Simulation summary

A surface O atom (bonded to H and Ti, and to Ti of the adsorbate; 0.3 Å above the adsorbate-free surface's top heavy atom) beside the adsorbed product of the step O-H* + TiBr4 → O-TiBr3* + HBr on hydroxylated anatase TiO2(001), with 4.7 terminal OH per nm² (coverage 0.78 per nm²) was studied in PBEsol ΔSCF on r2SCAN+rVV10 geometries (remark: its lab check passed, but had no case like this; the real surface's full reconstruction is left out; the product may have lower forms), where its binding energy Eb of the oxygen 1s level with respect to the vacuum level of the surface without adsorbates (calibrated to one measured line) equals 537.26 eV and its oxygen 1s core-electron binding energy shift (ΔCEBE) from the same level in the substrate equals 1.58 eV.

An O atom (neighbours Ga at 1.82 Å (which has 4 O), Zn at 1.91 Å (5 O), Zn at 1.91 Å (4 O); 3.08 Å from the defect) at an O vacancy holding two H (charge 0; as two H on metals; the missing O was bonded to 1 Ga and 3 Zn; nearest metals Zn at 2.0 Å, Ga at 2.2 Å, Zn at 2.3 Å, Zn at 2.3 Å and Ga at 3.3 Å) in amorphous Ga-Zn-O with Ga:Zn = 1:2 was studied in HSE06 ΔSCF on r2SCAN geometries (remark: not checked against measurements; a learned potential made the glass), where its EB(O 1s) − ⟨EB(O 1s, defect-free film)⟩ equals -0.26 eV.

Within DD-PBE0 on HSE06 geometries, C on Al's site next to Ca on Al's site in alpha-Al2O3 [R-3c] (charge -1, spin 1/2, about C1 symmetry, nucleus: O with 1 C at 1.35 Å and 2 Al at 1.89 to 2.08 Å, 1.35 Å from the atom with the most spin) is found to have a Fermi contact hyperfine coupling a_iso of ¹⁷O of -39.3 MHz, an anisotropic ¹⁷O hyperfine coupling constant b (A∥ = a + 2b) of -12.7 MHz, an electric quadrupole interaction constant eQV_zz/h of O-17 of -8.31 MHz and a ∫(ρ↑ − ρ↓) dV over the atom's Voronoi cell of 0.064 electrons.

Si dangling-bond defect of the Si_2O≡Si type near the interface of SiO2 on Si(001) (1.2 Å into the Si from interface 1, total charge +1, reaction: Si-H + H on an anion → bare Si + H2) was studied in HISS + transition-state theory with a kT/h prefactor (remark: one path at one site in one model; the same calculation in HSE06 missed its lab check), where its log10 k_−1 (k_−1 in s⁻¹, reverse step, ZPE-corrected) at 125 °C equals 4.5 and its log10 k_−1 (k_−1 in s⁻¹, reverse step, ZPE-corrected) at 400 °C equals 8.2.

Li on Ga's site next to Si on Ga's site in β-Ga2O3 [C2/m] (charge -1, on the Ga site with 4 O at 1.84 to 1.87 Å and the Ga site with 6 O at 1.94 to 2.07 Å) was studied in DFT (r2SCAN) (remark: such values missed their lab check), where its O 1s XPS binding energy shift from the pristine host (initial-state approximation, one atom 0.9 Å away from the defect center) equals -0.60 eV, its O 1s XPS binding energy shift from the pristine host (initial-state approximation, one atom 2.2 Å away from the defect center) equals 0.19 eV, its O 1s XPS binding energy shift from the pristine host (initial-state approximation, one atom 2.3 Å away from the defect center) equals -1.36 eV, its O 1s XPS binding energy shift from the pristine host (initial-state approximation, one atom 2.4 Å away from the defect center) equals -1.05 eV, its O 1s XPS binding energy shift from the pristine host (initial-state approximation, one atom 2.8 Å away from the defect center) equals 0.15 eV and its O 1s XPS binding energy shift from the pristine host (initial-state approximation, one atom 3.0 Å away from the defect center) equals -0.12 eV.

An S vacancy (charge -2; spin moment 2 μB; 1.6 Å into the monolayer MoS2 from the interface; nearest its centre are Mo at 2.4 Å, Mo at 2.5 Å and Mo at 2.5 Å) in a stack of amorphous Al2O3/monolayer MoS2 stack was studied in PBEsol on HSE06+D3(BJ) geometries (remark: atoms' shifts narrowly missed their lab check; one small model of the interface), where its mean initial-state S 2p core-electron binding energy shift (ΔCEBE) induced by the defect on 2 atoms lying 4.5 Å from its centre equals -0.86 eV.

Within r2SCAN on HSE06 geometries, Y on Hf's site next to Zr on Hf's site in monoclinic HfO2 [P21/c] (charge 0, spin 1/2, about C1 symmetry, nucleus: Hf with 7 O at 2.04 to 2.21 Å, 2.14 Å from the atom with the most spin) is found to have a ∫(ρ↑ − ρ↓) dV over the atom's Voronoi cell of -0.014 electrons.

gaseous AsH(NEtMe)2 (name: bis(ethylmethylamino)arsine) was studied in B2GP-PLYP-D3(BJ)//ωB97X-D3(BJ) (remark: not checked against measurements), where its first vertical ionization energy equals 7.57 eV and its IE_ad equals 7.22 eV.

Within DFT (r2SCAN), the 18 Zn atoms in amorphous 1:2:1 indium-gallium-zinc oxide (defect-free, melt-quenched sample 8) (remark: such values missed their lab check; a learned potential made the glass) is found to have a ⁶⁷Zn C_Q magnitude averaged over all sites of 26.5 MHz, a ⁶⁷Zn QCC C_Q (mean magnitude over the 14 atoms with oxygen coordination number 4) of 26.1 MHz and a ⁶⁷Zn QCC C_Q (mean magnitude over the 3 atoms with oxygen coordination number 5) of 19.6 MHz.

The (Ta_Hf + V_O) complex in ordered Hf0.5Zr0.5O2 [#7] (ordered alloy, ground-state structure in each charge state) was studied in DFT (r2SCAN) (remark: not checked against measurements), where its (+1/0) level relative to the valence band maximum equals 3.74 eV, its shift per unit pressure of the (+1/0) defect level measured from the valence band edge, ET − EV equals 9 meV/GPa and its pressure coefficient of the energy separation from the (+1/0) level up to the CBM equals 5 meV/GPa.

An In atom (bonded to 4 O; to 5 O without the defect; 1.73 Å from the defect) at an O vacancy with one H 3.7 Å away (charge -1; as H on metal; the missing O was bonded to 1 In and 2 Zn; the metals nearest to the vacant site are In at 1.7 Å, Zn at 1.8 Å, Zn at 1.9 Å, Zn at 2.5 Å and Zn at 3.2 Å) in reduced-density amorphous InGaZnO4 (ρ = 5.24 g cm⁻³) was studied in LAK on r2SCAN geometries (remark: such values missed their lab check, which had only other elements; a learned potential made the glass; metals trap two of the electrons, and in HSE06 such forms are almost never as stable as charge +1), where its ¹¹⁵In quadrupolar coupling constant C_Q equals 336 MHz.

indium monoarsenide (InAs) [#216] (biaxial tension, εxx = εyy, σzz = 0, z ⊥ (111)) was studied in DFT (r2SCAN), where its interatomic distance of the most elongated In-As neighbor pair at 22% applied biaxial strain equals 3.097 Å, its interatomic distance of the most elongated In-As neighbor pair at 24% applied biaxial strain equals 3.143 Å and its interatomic distance of the most elongated In-As neighbor pair at 26% applied biaxial strain equals 3.189 Å.

Within harmonic transition-state theory on optB88-vdW//rev-vdW-DF2, the dissociation of adsorbed Al(CH3CH(CH2)CH3)2Cl into adsorbed Al(CH3CH(CH2)CH3)2 and adsorbed Cl on Al/Cu-terminated η2-CuAl(001), indexed with b < c < a (remark: the same calculation in rev-vdW-DF2 missed its lab check on barriers) is found to have a log10(kf/s⁻¹) at 200 °C of 8.1, a log10(kf/s⁻¹) at 300 °C of 9.0, a log10(kf/s⁻¹) at 400 °C of 9.6, a lg(k_rev/s⁻¹) at 300 °C, site-normalised, unit coverages of 10.8 and a log10 of the reactive sticking coefficient at 300 °C of 0.0.

A Zn atom (neighbours O at 1.88, 1.90 and 1.95 Å; nearest metal In at 3.02 Å; 4.5 Å from the defect) at an O vacancy holding one H (charge 0; as H on metal; the missing O was bonded to 3 In; nearest metals In at 2.0 Å, In at 2.3 Å, Zn at 2.8 Å, In at 2.8 Å and Zn at 3.2 Å) in amorphous In-Zn-O with In:Zn = 1:1 was studied in LAK on r2SCAN geometries (remark: not checked against measurements; a learned potential made the glass; it may ionize in a larger cell; the isotropic part lacks core polarization; this form is never the stable one in HSE06), where its Fermi contact term a_iso for ⁶⁷Zn equals 27.8 MHz, its ⁶⁷Zn hyperfine tensor eigenvalue closest to zero equals 20.1 MHz, its ⁶⁷Zn HFC tensor principal value of intermediate magnitude equals 23.5 MHz and its principal value of A(⁶⁷Zn) with the largest magnitude equals 39.7 MHz.

the reaction Hf(NH2)I3* → Hf(HI)(NH)I2* on Hf/N-terminated HfN(100) was studied in r2SCAN+rVV10//rev-vdW-DF2 (remark: the same calculation in rev-vdW-DF2 missed its lab check), where its activation energy from the adsorbed reactant equals 2.94 eV.

Within r2SCAN+rVV10, antipolar orthorhombic (Pbca) Hf0.5Zr0.5O2 with Al on 3.12% of the cation sites and P on 3.12% of the cation sites (stress-free, one quasi-random Hf15Zr15AlPO64 cell) is found to have an average effective coordination number of P of 3.9, an average bond length of P of 1.558 Å, an average effective coordination number of O of 3.2 and an average bond length of O of 2.090 Å.

one Ni adatom on monolayer WS2 stretched biaxially by 3% was studied in r2SCAN+rVV10 (remark: this method missed its lab check on metal adatoms), where its adatom adsorption energy, E_ads = E(slab+atom) − E(slab) − E(atom) equals -3.098 eV.

Within DFT (r2SCAN), an O atom (bonded to 2 Ga and 1 Zn at 1.86 to 2.01 Å) in amorphous Ga-Zn-O with Ga:Zn = 5:1 (defect-free, melt-quenched sample 8) (remark: such values missed their lab check; a learned potential made the glass; the sign means little, as η is near 1) is found to have a ¹⁷O NMR quadrupolar coupling parameter C_Q of 4.48 MHz and an EFG asymmetry parameter η of 0.93.

Within r2SCAN+rVV10, the reaction SiH2Br2(g) → SiH2Br* + Br* (dissociative adsorption) at two neighbouring rebonded atoms at a step's foot (bare Si and bare Si) on stepped Si(001)-(2×1) with rebonded SB steps, H-terminated except at the reaction site (slab model with a 4.73 nm² lateral cell) is found to have a ZPE contribution to the surface reaction barrier Ea, referenced to the adsorbed reactant of -0.01 eV, a zero-point vibrational contribution to the energy of the activated complex, relative to the separated reactants of -0.01 eV, a ΔE_ZPE of adsorption, prior to reaction of 0.00 eV and a ZPE correction to the reaction energy, separated reactants → product of 0.02 eV.

The reaction B-O + HCl → B-Cl + H-O of one molecule with one B-O bond in B-doped silica glass with B/Si = 4/15 (simulated as Si30B8O72) (mean value for 3 representative bonds) was studied in r2SCAN+rVV10 (remark: this method missed its lab check on reaction energies; the glass is a bond-switching model; at some sites the attacked bond doesn't fully break), where its ΔrE relative to the infinitely separated molecule and glass, negative if exoergic equals 0.52 eV.

Within RPBE//r2SCAN+rVV10, the removal of one surface atom as AsF3(g) on clean GaAs(110) surface after uptake of 8.9 F atoms/nm² (periodic surface cell, 1.35 nm² in area) (remark: not checked against measurements; a rebuilt layer, which a real surface needn't reach; an upper bound) is found to have an E_rem, lowest value among the sites found, any ligands sourced from the surface of 2.21 eV.

Within harmonic transition-state theory on r2SCAN+rVV10//rev-vdW-DF2, CH3CH2OH* dissociation to CH3CH2O* + H* on CH2CHCH2/Rh(111) with 3.0 CH2CHCH2 species/nm² (slab area 1.01 × 10⁻¹⁴ cm² per cell) (remark: the same calculation in rev-vdW-DF2 missed its lab check on clean surfaces' barriers; any barrier to entering the layer is left out; the slab's lower magnetic state isn't used) is found to have a log10 of the unblocked reaction probability per gas-surface encounter at 300 °C (no blocking by the layer) of -1.4.

a shorted capacitor of wurtzite Al0.67Sc0.33N (0001) between Ru(0001) electrodes (8 cation planes thick, ordered alloy with zigzag chains of the rarer cation, hcp Ru strained to fit the film, abrupt single-domain model, with 2/3 N added for each outermost cation at its top interface, polarized toward the top interface) was studied in PBEsol with a finer k-mesh on r2SCAN+rVV10 geometries (remark: not checked against measurements; includes any change in the interface's reconstruction), where its energy relative to the stoichiometric interface (N2 reference at 0 K, uncorrected) equals -1.13 eV per N added.

Ru_In in c-indium sesquioxide (charge +1, spin 1, on the In site with 6 O at a mean 2.18 Å, about Ci symmetry, nucleus: In with 6 O at 2.12 to 2.30 Å, 3.34 Å from the atom with the most spin, mean of 2 alike) was studied in hybrid DFT (HSE06), where its e²Qq/h of ¹¹⁵In equals 171 MHz, its EFG asymmetry parameter η equals 0.74, its ∫(ρ↑ − ρ↓) dV over the atom's Voronoi cell equals 0.009 electrons, its integrated s spin density inside the atomic PAW sphere equals 0.005 electrons, its p-projected spin magnetization within the atom's PAW sphere equals 0.005 electrons and its d-orbital spin population in the atom's PAW sphere equals 0.001 electrons.

Al on Si's site next to interstitial H in ZrSiO4 [I41/amd] (charge +1, spin 1/2, about C1 symmetry, nucleus: Al with 4 O at 1.68 to 1.81 Å, part of the defect, 1.81 Å from the atom with the most spin) was studied in r2SCAN on HSE06 geometries, where its e²qQ/h of ²⁷Al equals -17.6 MHz and its ∫(ρ↑ − ρ↓) dV over the atom's Voronoi cell equals -0.005 electrons.

Within LAK on r2SCAN geometries, a Zn atom (bonded to 3 O and 1 H; to 4 O without the defect; 1.87 Å from the defect) at an O vacancy holding one H (charge +1; as H on metal; the missing O was bonded to 2 Ga and 1 Zn; nearest metals Ga at 1.7 Å, Zn at 2.1 Å, Ga at 2.4 Å, Zn at 3.5 Å and Zn at 3.6 Å) in amorphous In-Ga-Zn oxide (In:Ga:Zn = 1:1:2) (remark: such values missed their lab check; a learned potential made the glass) is found to have a ⁶⁷Zn NQCC (C_Q) of 22.1 MHz.

Within r2SCAN+rVV10, W(110)-(2×1)-O (0.5 ML, threefold hollow sites) after adsorption of 7.1 Cl atoms/nm² (periodic surface cell, 1.13 nm² in area) (remark: a rebuilt layer, which a real surface needn't reach) is found to have an average Bader charge, before surface modification, on surface W atoms that receive 1 added Cl of 0.51 e, a post-modification mean Bader charge of surface W bound to 1 added Cl of 0.90 e, an average bond length d_avg of unbroken back bonds to O and W (pre-modification, surface W that bonds to 1 added Cl) of 2.635 Å and an average length of intact back bonds to O and W after modification, for surface W bonded to 1 added Cl of 2.649 Å.

Within PBEsol on HSE06 geometries, Os_Ti in antiferrodistortive strontium titanium oxide (charge +2, spin 1, about C1 symmetry, nucleus: O with 1 Os at 1.96 Å, 1 Ti at 1.98 Å and 2 Sr at 2.74 to 2.75 Å, 1.96 Å from the atom with the most spin) (remark: some of the distortion may be the host's own) is found to have a Fermi contact hyperfine coupling a_iso of ¹⁷O of 0.42 MHz, an anisotropic ¹⁷O hyperfine coupling constant b (A∥ = a + 2b) of 3.81 MHz, an electric quadrupole interaction constant eQV_zz/h of O-17 of -3.68 MHz and a ∫(ρ↑ − ρ↓) dV over the atom's Voronoi cell of 0.112 electrons.

Within RPBE//r2SCAN+rVV10, the reaction In(CH3)2* → InCH3* + CH3* (decomposition of an adsorbed fragment; the group's CH3 moves to a surface Ga atom that is three or more bonds from its site, and its In atom bonds to a surface Ga atom that is bonded to its site) at two bonded surface atoms (Ga-CH3 and Sb-In(CH3)2) on otherwise bare GaSb(110) (slab model with a 1.58 nm² lateral cell) (remark: r2SCAN+rVV10 missed its lab check on barriers; the surface rearranged as it relaxed) is found to have an activation energy barrier (Ea) of 0.81 eV and a barrier for the reverse reaction of 0.83 eV.

Within r2SCAN on HSE06 geometries, Li_C in diamond (carbon) (charge +1, spin 1, about C3v symmetry, nucleus: C with 4 C at 1.47 to 1.55 Å, 1.47 Å from the atom with the most spin, mean of 6 alike) (remark: may be spin-contaminated) is found to have a ∫(ρ↑ − ρ↓) dV over the atom's Voronoi cell of 0.004 electrons.

dicobalt hexacarbonyl tert-butylacetylene adsorbed on bare TiN(111), ending in Ti (molecular adsorbate, areal density 0.68 nm⁻²) was studied in r2SCAN+rVV10 (remark: partly dissociated, with a bond stretched by over 18%; may include a change of the slab's magnetic state; the slab's magnetism is unchecked; the slab's magnetism is probably much exaggerated; at best metastable, as a reacted form is lower in r2SCAN+rVV10), where its largest Co-Co bond length change, adsorbed minus free molecule equals 0.192 Å.

Within DFT (r2SCAN), an O atom (bonded to 2 Ga and 1 Zn; 3.53 Å from the defect) at an O vacancy (charge 0; the missing O was bonded to 1 In, 2 Ga and 1 Zn; nearest metals In at 1.6 Å, Ga at 2.0 Å, Zn at 2.1 Å, Ga at 2.2 Å and Zn at 3.6 Å) in amorphous 1:3:2 indium-gallium-zinc oxide (remark: such values missed their lab check; a learned potential made the glass) is found to have a ¹⁷O NMR quadrupolar coupling parameter C_Q of 5.76 MHz and an EFG asymmetry parameter η of 0.54.